| compound | system | method | remark | log10 of the equilibrium fractional coverage by the intact molecule, ignoring reactions (250 °C) |
|---|---|---|---|---|
| amorphous SiO2 with 4.1×10¹⁴ OH/cm² | Mo(CO)6 adsorbed on a full inhibitor layer of bis(dimethylamino)dimethylsilane (bound by SiMe2(NMe2)2 + H* → SiC4H12N* + C2H7N; 2.1 per nm²), less one molecule per cell,, cell footprint 1.45 nm², gas pressure set to 10 Pa | transition-state theory on HSE06-D3(BJ)//r²SCAN+rVV10 | not checked against measurements; one patch of a glass that a learned potential made; the reference layer relaxed to a lower form; the slab has a lower form; with estimated vibrations | -6.7 |
| β-Si3N4(0001) with 6.0 OH and 6.0 NH per nm², carrying the product of O-H* + Ru(tmm)(CO)3 → O-Ru(CO)3(tmm·H)* | H2 adsorbed, cell footprint 1.50 nm², gas pressure set to 10 Pa | transition-state theory on optB88-vdW//r²SCAN+rVV10 | not checked against measurements; the slab has a lower form | -7.4 |